{"formula": "bare AlN (10-10) substrate", "case": "surface Al atom (bonded to 3 N, and to Cl of the adsorbate; level with the adsorbate-free surface's top heavy atom; one of 2 alike) beside reacted Si2Cl6 (split into Cl4Si2 (on Al and N) and 2 × Cl (on Al)), adsorbate coverage of 1.08 per nm²", "xc": "r²SCAN+rVV10", "remark": "other products may be lower", "d_min(Al–N) [Å]": 1.84, "length of the longest aluminum–nitrogen bond [Å]": 1.98, "surface–adsorbate Al–Cl bond length [Å]": 2.45}